Formula & Symmetry & System & Functional & Directionally averaged tensile surface stress [N/m] \\
\hline
dysprosium cobalt carbide (DyCoC) & P42/mmc, #131 & (001) facet, terminated by a half-occupied layer of Dy, with CoC beneath & r2SCAN & 0.9 \\